crystal	case	theory	remark	Ir 4f7/2 core-level binding energy (CLBE, Fermi-level reference, aligned to one measured peak) [eV]	ΔE<sub>B</sub>(Ir 4f7/2) relative to the substrate line [eV]
clean Ir(111)	surface Ir atom (bonded to 9 Ir, and to C and Al of the adsorbate; 0.2 Å above the adsorbate-free surface's top heavy atom) beside intact adsorbed AlMe2Cl, adsorbate coverage of 0.98 per nm²	PBEsol ΔSCF on r2SCAN+rVV10 geometries	its lab check passed, but had no case like this; partly dissociated, with a bond stretched by over 18%	60.53	-0.28